Relaxed structures from a DFT study of these cases:
- an O vacancy with added N near the interface of amorphous Al2O3 on amorphous InGaZnO4
- an O vacancy near the interface of amorphous Al2O3 on amorphous InGaZnO4

They can include metastable forms and reference structures, such as a clean host or a free molecule. Learned potentials proposed many of the starting structures, and made any amorphous part.

A periodic cell (Al52Ga20In20NO157Zn20, charge +3), relaxed in HSE06:
270
Lattice="11 0 0 0 11 0 0 0 25.6374" pbc="T T T"
O 0.291 9.909 0.223
Ga 8.312 3.692 0.292
O 7.59 9.466 0.254
In 2.633 3.946 0.55
O 5.726 7.18 0.615
Zn 6.858 0.208 0.665
Zn 3.61 0.563 0.745
In 9.437 9.055 1.017
O 9.09 5.232 1.058
Ga 5.742 5.304 1.061
In 0.026 6.124 1.137
In 3.646 7.543 1.074
O 1.456 7.705 1.121
O 5.924 3.214 1.229
O 3.895 5.394 1.391
O 9.036 2.615 1.635
Zn 10.945 2.915 1.622
O 0.443 0.991 1.708
O 3.349 9.85 1.688
O 3.123 2.225 1.765
Zn 1.491 9.642 1.784
O 5.635 0.342 2.226
O 0.95 4.453 2.232
O 9.722 7.494 2.473
Ga 5.693 2.104 2.625
O 8.861 10.445 2.572
O 6.493 5.629 2.819
Zn 8.532 5.744 2.865
Ga 10.408 0.328 3.013
O 4.457 7.791 3.059
O 0.458 9.767 3.445
Zn 8.649 2.805 3.483
In 4.394 9.97 3.496
Ga 2.866 2.116 3.565
O 1.133 6.749 3.726
Zn 4.992 4.828 3.905
Ga 10.802 7.999 3.879
O 6.998 1.912 4.012
O 4.609 2.805 3.973
Ga 1.37 4.889 3.999
In 6.256 7.487 4.133
Zn 2.98 7.173 4.166
O 9.346 4.417 4.276
In 7.763 10.968 4.316
O 9.858 1.403 4.368
O 6.234 9.581 4.42
O 3.084 0.507 4.469
O 1.578 2.983 4.502
O 3.208 5.234 4.606
O 8.096 7.04 4.94
O 3.027 8.915 5.022
Zn 1.586 10.207 4.975
Zn 10.783 2.969 5.364
O 6.298 4.387 5.385
Ga 5.821 2.617 5.577
O 10.681 8.286 5.66
O 0.786 4.929 5.856
In 8.358 5.155 5.91
O 5.207 6.93 5.865
O 8.566 10.399 6.164
Zn 3.357 0.824 6.501
In 2.708 4.284 6.493
O 4.146 2.631 6.641
Zn 0.362 6.642 6.583
O 6.863 1.639 6.705
In 8.796 8.3 6.653
O 0.937 10.857 6.678
In 4.006 8.281 6.756
Zn 5.71 5.439 7.012
O 4.526 10.353 7.047
O 9.993 2.619 7.085
In 9.949 0.539 7.327
O 9.53 6.351 7.29
O 1.856 7.695 7.424
In 6.703 10.77 7.602
O 7.393 4.712 7.735
O 7.058 8.712 7.737
Ga 0.967 9.319 7.693
O 4.085 5.127 7.962
O 1.998 3.282 8.144
O 10.242 9.13 8.343
In 7.682 2.741 8.533
Ga 3.965 2.716 8.648
O 8.336 0.654 8.776
O 3.27 0.986 8.776
O 4.233 8.307 8.845
In 0.11 3.204 8.862
Zn 8.642 5.667 8.94
Ga 3.962 10.239 8.904
O 5.748 2.428 9.179
O 2.051 9.743 9.192
O 10.901 1.104 9.342
Zn 2.285 7.733 9.437
O 9.279 3.905 9.562
In 6.273 8.267 9.589
O 5.7 10.456 9.582
Ga 4.388 5.385 9.782
Zn 1.676 0.567 9.855
O 8.454 7.335 9.947
O 5.989 6.206 10.028
Ga 10.091 8.187 9.952
O 3.724 3.712 10.257
O 0.541 7.1 10.268
Zn 5.827 1.178 10.628
In 9.373 0.403 10.669
O 3.206 6.542 10.736
O 0.624 3.896 11.001
O 7.992 2.264 11.08
O 9.97 9.485 11.273
O 2.052 1.452 11.539
Ga 2.434 3.22 11.471
Zn 7.501 6.592 11.502
N 7.564 1.034 11.736
O 5.766 8.573 11.722
In 9.542 3.46 11.809
In 1.275 5.85 11.755
Ga 4.145 7.709 11.863
O 3.203 9.372 11.909
O 8.253 4.983 12.215
O 4.752 1.218 12.265
O 10.262 1.245 12.455
Zn 4.849 10.332 12.521
O 2.686 4.545 12.68
Ga 1.023 1.111 13.008
O 5.974 6.323 12.998
O 8.223 7.857 13.044
Ga 9.749 8.87 12.999
O 7.473 1.292 13.118
O 0.52 8.03 13.314
Ga 2.172 9.01 13.386
Ga 5.745 2.014 13.54
Al 7.105 4.974 13.494
Zn 4.283 5.18 13.456
O 0.176 5.412 13.52
O 3.379 7.247 13.463
O 5.803 3.808 13.641
Ga 6.492 8.122 13.678
O 1.42 10.639 13.967
O 9.426 3.277 14.059
O 6.007 9.909 14.071
O 1.153 2.526 14.155
Al 0.044 3.865 14.324
O 9.587 9.983 14.44
In 9.217 1.13 14.535
Al 0.475 6.77 14.6
O 7.437 5.588 15.096
O 2.975 9.092 15.114
O 5.333 1.462 15.291
O 4.136 5.634 15.448
Al 3.625 7.434 15.356
O 5.681 7.567 15.415
O 1.913 6.575 15.533
O 10.107 7.196 15.564
Al 6.12 10.858 15.562
Al 1.882 10.334 15.74
O 3.038 3.333 15.87
Al 9.794 8.984 15.902
Al 1.385 2.422 16.039
O 0.534 4.173 16.025
Al 5.82 5.742 15.974
O 7.779 0.317 16.053
Al 2.504 4.987 16.103
O 10.496 1.874 16.203
Al 8.564 6.485 16.18
O 2.219 0.926 16.299
Al 4.6 2.706 16.42
O 8.196 8.308 16.362
O 0.376 9.611 16.436
O 5.765 4.064 16.77
O 5.487 9.77 16.818
Al 9.797 3.392 16.863
Al 6.534 8.281 16.945
O 8.964 4.995 17.101
O 8.101 2.699 17.235
O 3.87 7.607 17.302
O 6.815 6.369 17.388
Al 7.319 4.221 17.614
Al 7.918 1.019 17.699
O 2.667 10.083 17.665
O 4.293 1.857 17.912
O 2.462 5.169 17.851
Al 4.151 9.259 17.856
O 1.482 2.517 18.054
Al 2.619 0.984 18.156
Al 0.921 9.508 18.155
Al 2.72 6.812 18.403
O 6.523 0.478 18.634
O 10.296 3.393 18.599
O 1.351 7.856 18.569
O 9.368 0.729 18.695
Al 1.181 4.235 18.727
O 6.752 8.467 18.719
O 10.225 9.03 18.735
Al 10.921 1.716 18.846
O 0.894 0.158 18.896
O 0.109 5.638 18.947
Al 7.234 6.764 19.166
O 7.517 4.65 19.323
Al 9.449 4.966 19.315
O 8.964 6.749 19.314
Al 10.707 7.357 19.332
Al 5.136 1.447 19.463
O 4.552 9.286 19.625
Al 9.496 10.272 19.718
Al 6.391 9.93 19.805
O 3.354 0.811 19.873
O 3.49 6.668 19.97
O 5.977 6.326 20.33
O 5.987 2.755 20.447
O 1.947 4.178 20.38
O 0.511 1.872 20.547
O 7.997 10.157 20.527
Al 4.877 7.713 20.75
Al 1.013 0.135 20.799
Al 6.171 4.567 20.804
O 5.579 0.304 20.871
O 2.07 9.687 20.86
O 9.793 4.65 21.019
Al 3.768 10.4 20.957
Al 2.993 5.431 21.114
O 0.122 7.395 21.051
O 10.438 10.407 21.154
O 6.234 8.732 21.44
Al 1.376 2.965 21.553
O 4.417 4.535 21.677
Al 6.607 1.626 21.815
Al 1.68 8.117 21.803
Al 0.097 5.722 21.881
O 3.648 8.22 22.001
Al 7.609 9.583 22.149
O 8.27 2.309 22.247
O 1.872 6.248 22.19
O 7.205 4.828 22.312
Al 8.863 4.134 22.432
O 1.061 0.402 22.6
O 2.749 2.412 22.557
O 0.526 3.974 22.675
O 3.893 10.885 22.757
Al 10.624 10.212 22.923
O 7.017 0.084 23.001
Al 4.184 3.345 22.966
O 9.076 9.043 23.011
O 5.638 2.367 23.14
O 9.842 5.885 23.162
O 0.781 8.81 23.287
Al 2.527 0.811 23.359
O 5.068 6.441 23.593
Al 4.194 7.912 23.63
Al 6.609 5.745 23.716
Al 5.378 10.827 23.723
Al 9.327 7.428 23.774
Al 8.705 1.672 23.86
O 10.015 0.51 24.194
O 9.337 3.494 24.195
O 7.627 7.136 24.205
O 5.421 9.121 24.227
Al 0.12 3.942 24.351
O 4.11 3.472 24.736
O 2.891 8.079 24.778
O 2.2 0.555 25.026
Al 5.752 2.626 25.043
Al 1.092 8.382 25.013
O 6.722 4.592 25.111
O 5.201 0.806 25.2
O 7.518 1.931 25.175
O 1.075 5.111 25.247
O 10.315 7.645 25.239
Al 6.602 8.211 25.178
O 0.577 2.579 25.36
Al 0.474 0.755 25.49

A periodic cell (Al52Ga20In20O158Zn20), relaxed in r2SCAN:
270
Lattice="11 0 0 0 11 0 0 0 25.6374" pbc="T T T"
O 0.294 9.938 0.249
Ga 8.315 3.786 0.281
O 7.585 9.496 0.265
In 2.604 3.98 0.5
O 5.734 7.182 0.647
Zn 6.873 0.251 0.664
Zn 3.603 0.568 0.749
Ga 5.719 5.309 1.085
O 9.008 5.348 1.093
In 3.618 7.557 1.099
O 1.422 7.736 1.137
In 9.432 9.129 1.094
O 5.848 3.266 1.17
In 10.983 6.168 1.164
O 3.862 5.418 1.361
O 9.103 2.691 1.547
Zn 0.007 2.92 1.635
O 3.363 9.799 1.611
O 0.427 1.001 1.743
O 3.061 2.257 1.679
Zn 1.497 9.678 1.824
O 5.599 0.366 2.174
O 0.946 4.492 2.22
O 9.722 7.552 2.549
Ga 5.748 2.136 2.561
O 8.843 10.567 2.581
O 6.475 5.592 2.864
Zn 8.521 5.841 2.947
Ga 10.407 0.364 3.115
O 4.44 7.757 3.083
Zn 8.764 2.896 3.413
Ga 2.853 2.108 3.485
O 0.46 9.787 3.481
In 4.412 9.963 3.457
O 1.174 6.792 3.699
O 7.131 2.03 3.768
O 4.606 2.794 3.889
Zn 5.047 4.786 3.974
Ga 1.414 4.946 3.967
Ga 10.832 8.027 3.959
O 3.038 0.445 4.182
In 6.224 7.445 4.21
O 9.392 4.503 4.276
Zn 2.995 7.208 4.258
O 6.245 9.508 4.335
In 7.638 0.039 4.39
O 10.015 1.581 4.407
O 1.66 3.052 4.5
O 3.26 5.268 4.608
Zn 1.699 10.242 4.942
O 8.102 7.006 4.976
O 3.106 8.929 5.085
Zn 10.809 3.161 5.378
Ga 5.655 2.469 5.52
O 6.267 4.229 5.496
O 0.8 4.976 5.836
O 10.812 8.258 5.752
O 8.977 10.331 5.829
O 6.543 0.982 5.995
In 8.413 5.14 5.98
O 5.223 6.897 6.011
In 2.713 4.181 6.391
O 4.029 2.465 6.534
Zn 0.413 6.632 6.719
In 8.841 8.397 6.703
O 1.103 10.928 6.669
In 4.046 8.329 6.886
Zn 2.945 0.83 6.96
In 10.002 0.666 7.079
O 9.921 2.809 7.088
Zn 5.74 5.358 7.081
O 9.551 6.396 7.34
O 4.297 10.39 7.27
O 1.932 7.702 7.472
Ga 0.97 9.315 7.665
O 7.461 4.74 7.804
O 7.075 8.908 7.764
In 6.408 10.97 7.769
O 2.002 3.104 7.988
O 4.16 4.822 8.05
O 10.257 9.144 8.349
O 8.331 0.705 8.376
O 5.832 2.172 8.604
Ga 4 2.785 8.565
In 7.897 2.829 8.623
O 3.278 1.064 9.029
In 0.174 3.264 8.953
Zn 8.744 5.733 9.035
O 4.294 8.302 9.007
O 10.867 1.121 9.195
O 1.983 9.791 9.187
Ga 3.887 10.227 9.196
Zn 2.316 7.768 9.54
O 9.368 4.004 9.716
In 6.435 8.315 9.663
O 5.652 10.531 9.771
Zn 1.57 0.589 9.947
Ga 4.541 5.342 9.858
O 6.161 6.165 9.976
Ga 10.226 8.249 10.039
O 0.573 7.021 10.11
O 8.547 7.39 10.075
In 9.224 0.345 10.391
O 4.143 3.551 10.357
Zn 5.81 1.548 10.484
O 7.74 2.003 10.586
O 1.129 4.038 10.645
O 3.303 6.438 10.742
O 10.312 9.594 11.284
Ga 2.623 3.235 11.429
O 7.843 10.282 11.527
O 2.095 1.479 11.599
Zn 7.622 6.511 11.609
O 3.04 9.261 11.597
In 1.283 5.852 11.737
O 5.806 8.49 11.734
Ga 4.124 7.79 11.78
In 8.841 2.962 12.005
O 5.151 1.171 12.223
O 10.194 1.4 12.169
Zn 6.017 10.445 12.173
O 8.258 4.819 12.426
O 2.697 4.492 12.749
Ga 9 9.411 12.662
Ga 0.877 1.14 12.913
O 6.065 6.241 12.984
O 0.929 7.698 13.032
O 8.188 7.827 13.128
Ga 2.164 9.067 13.185
O 7.747 1.795 13.51
O 0.086 5.287 13.467
Zn 4.268 5.253 13.451
O 3.714 7.276 13.477
Ga 5.925 2.012 13.631
Al 7.034 4.91 13.64
Ga 6.396 8.016 13.715
O 5.693 3.803 13.766
O 1.296 10.617 13.823
O 6.222 9.88 14.107
O 0.875 2.388 14.248
O 9.489 10.086 14.343
Al 10.98 3.875 14.424
Al 0.524 6.72 14.418
In 9.143 1.164 14.918
O 9.389 3.4 14.954
O 2.901 9.101 14.998
O 7.388 5.565 15.211
O 5.357 1.408 15.336
Al 3.583 7.445 15.309
O 10.142 7.178 15.379
O 4.111 5.634 15.487
O 1.905 6.547 15.453
O 5.687 7.553 15.466
Al 1.79 10.335 15.573
Al 6.131 10.81 15.598
Al 9.768 8.945 15.681
O 3.053 3.284 15.828
Al 1.403 2.407 16.091
O 0.677 4.173 16.052
Al 2.481 4.953 16.072
Al 5.752 5.753 16.075
Al 8.658 6.454 16.09
O 2.192 0.869 16.249
O 7.755 0.226 16.256
O 0.309 9.604 16.341
Al 4.602 2.677 16.411
O 8.244 8.226 16.36
O 10.557 1.77 16.6
Al 9.696 3.41 16.782
O 5.717 4.054 16.837
O 5.482 9.73 16.843
Al 6.574 8.257 16.974
O 8.938 5.069 17.205
O 8.03 2.712 17.331
O 3.803 7.619 17.275
O 6.678 6.371 17.509
Al 7.269 4.266 17.666
O 2.648 10.072 17.692
Al 7.842 1.042 17.834
O 2.454 5.167 17.835
O 4.267 1.818 17.906
Al 4.124 9.246 17.854
O 1.548 2.516 18.049
Al 2.595 0.942 18.133
Al 0.866 9.515 18.073
Al 2.668 6.815 18.372
O 10.31 3.449 18.545
O 1.304 7.873 18.529
Al 10.873 1.71 18.637
O 6.441 0.468 18.707
Al 1.147 4.23 18.684
O 10.194 9.053 18.749
O 0.847 0.152 18.837
O 9.288 0.757 18.798
O 6.799 8.51 18.751
O 0.116 5.677 18.974
Al 7.22 6.793 19.212
Al 9.452 4.984 19.283
Al 10.681 7.392 19.341
O 7.489 4.657 19.382
O 8.946 6.767 19.387
Al 5.065 1.449 19.488
O 4.536 9.277 19.639
Al 9.453 10.276 19.743
Al 6.359 9.936 19.84
O 3.301 0.809 19.891
O 3.443 6.695 19.956
O 1.913 4.181 20.358
O 5.946 6.353 20.365
O 0.465 1.885 20.452
O 5.951 2.751 20.454
O 7.959 10.184 20.582
Al 0.97 0.168 20.739
Al 6.153 4.578 20.793
Al 4.833 7.72 20.76
O 5.518 0.304 20.922
O 2.03 9.705 20.87
O 9.774 4.658 21.01
Al 3.725 10.399 20.974
Al 2.95 5.434 21.08
O 0.101 7.428 21.065
O 10.42 10.404 21.16
Al 1.322 2.947 21.501
O 6.199 8.732 21.484
O 4.391 4.556 21.642
Al 6.577 1.618 21.822
Al 1.65 8.14 21.811
Al 0.071 5.736 21.867
O 3.614 8.235 22.017
O 1.848 6.251 22.185
Al 7.579 9.585 22.189
O 8.247 2.304 22.259
O 7.187 4.837 22.308
Al 8.838 4.127 22.408
O 2.727 2.424 22.516
O 1.022 0.464 22.567
O 0.502 3.963 22.658
O 3.844 10.876 22.784
Al 4.155 3.365 22.926
Al 10.613 10.248 22.922
O 6.977 0.085 23.036
O 9.063 9.071 23.034
O 5.622 2.404 23.126
O 9.835 5.918 23.167
Al 2.489 0.84 23.349
O 0.768 8.849 23.306
O 5.037 6.434 23.593
Al 4.164 7.906 23.644
Al 6.595 5.768 23.705
Al 5.333 10.815 23.745
Al 9.312 7.456 23.796
Al 8.688 1.691 23.887
O 10.003 0.533 24.216
O 9.319 3.521 24.191
O 7.6 7.169 24.195
Al 0.105 3.958 24.336
O 5.386 9.115 24.266
O 4.082 3.514 24.689
O 2.854 8.057 24.777
O 2.18 0.56 25.02
Al 5.722 2.654 25.016
Al 1.069 8.41 25.036
O 6.729 4.623 25.092
O 5.169 0.838 25.185
O 7.489 1.95 25.185
O 1.017 5.16 25.233
Al 6.595 8.229 25.215
O 0.593 2.601 25.347
O 10.278 7.689 25.27
Al 0.466 0.773 25.521
